DFT results

1. In2Ga2SSe3 in P3m1: PBE+D3(BJ) calculated minimum direct energy gap 0.598 eV